Calculated properties

Pt_i in a-SiCN:H ([H] = 39 at.%), q = +2, ensemble mean over amorphous models, lowest-energy site in each by r²SCAN (remark: this method missed its lab check; the glass is a bond-switching model) → nearest-neighbour distance from Pt 1.71 Å
interstitial Pt impurity in hydrogenated silicon nitride dielectric (amorphous SiN:H, [H] = 20 at.%), q = +1, ensemble mean over amorphous models, lowest-energy site in each by r²SCAN (remark: this method missed its lab check; the glass is a bond-switching model) → nearest-neighbour distance from Pt 1.56 Å